{"compound": "Ba3AlO5", "space_group": "I4/mcm, No. 140", "method": "r²SCAN", "average volume of barium atoms by Bader partitioning [Å^3]": 22.9, "average volume of aluminum atoms by Bader partitioning [Å^3]": 3.5, "average volume of oxygen atoms by Bader partitioning [Å^3]": 16.0}